Computed values

* CoGeNb (Pnma): r2SCAN compression modulus 189 GPa
* As$_{2}$BaO$_{6}$ (P$\bar{3}$1m), temperature: 300: HSE06 BTE-predicted c-direction phonon thermal conductivity κ$_{ph}$ at 300 K in HSE06 5.15 W/(m·K)
* HfN$_{4}$Sc$_{3}$ (Cmmm), start: r²SCAN: G0W0@r2SCAN (remark: a lower bound) G0W0 quasiparticle lifetime of holes 2 eV below the Fermi level 32.9 fs, hot-hole inelastic mean free path λ$_{h}$ at 2 eV from one-shot GW 14.7 nm
* AlGa$_{2}$N$_{3}$ (P6$_{3}$mc), temperature: 300: Boltzmann equation in PET-MAD, on a structure that the potential relaxed and DFT didn't κ$_{C}$/(κ$_{P}$ + κ$_{C}$) at 300 K (phonon BTE, ML potential) 0.06 %, relative contribution of four-phonon processes to the scattering of heat-carrying modes at 300 K, from the Boltzmann transport equation with a machine-learned potential 3.1 %, mean free path above which phonons carry half of the heat at 300 K (Boltzmann transport, machine-learned potential) 395.7 nm, κ$_{L}$ along a at 300 K (MLIP, BTE) 167.01 W/(m·K), MLIP-BTE κ$_{l}$ ∥ b at 300 K 167.01 W/(m·K), lattice thermal conductivity along the c axis at 300 K (BTE, MLIP) 105.33 W/(m·K)